In the lab, PbS (Fm-3m) shows an electron affinity of 4.6 eV (300 K) and an ionisation energy of 5 eV (photoemission threshold). With r2SCAN+rVV10, we obtain for PbS(010) surface (Cmcm) an EA (semi-local DFT) of 3.09 eV and an E_vac − E_VBM (semilocal DFT) of 4.35 eV.